a-InGaZnO₄ model prepared by cooling at 270 K/ps, O atom (bonded to 1 In, 1 Ga and 2 Zn; 3.09 Å from the defect) at an O vacancy (charge +2; the missing O was bonded to 3 In; nearest metals In at 2.3 Å, In at 2.5 Å, In at 2.7 Å, In at 3.2 Å and Ga at 3.5 Å) by r2SCAN meta-GGA (remark: such values missed their lab check; a learned potential made the glass) -> quadrupole coupling C_Q of ¹⁷O -3.25 MHz, field-gradient asymmetry η 0.40
amorphous multicomponent oxide with In, Ga and Zn cations in a mole ratio of 4:1:1, O atom (neighbours In at 2.10 Å (which has 5 O), In at 2.17 Å (6 O), In at 2.18 Å (4 O), In at 2.42 Å (6 O); 2.59 Å from the defect) at interstitial H (charge -1; as H on metal; nearest metals In at 1.9 Å, In at 2.0 Å, Ga at 2.8 Å, In at 3.0 Å and In at 3.1 Å) by HSE06 on r2SCAN geometries (remark: such values missed their lab check; a learned potential made the glass; usually not the lowest form at this charge) -> quadrupole coupling C_Q of ¹⁷O 2.88 MHz, field-gradient asymmetry η 0.60
amorphous In-Ga oxide (In:Ga = 2:1), O atom (bonded to 2 In and 1 Ga; to 3 In and 1 Ga without the defect; 2.94 Å from the defect) at an O vacancy (charge +2; the missing O was bonded to 3 In and 1 Ga; nearest metals Ga at 2.1 Å, In at 2.4 Å, In at 2.6 Å, Ga at 3.2 Å and In at 3.3 Å) by LAK on r2SCAN geometries (remark: such values missed their lab check; a learned potential made the glass) -> quadrupole coupling C_Q of ¹⁷O 5.67 MHz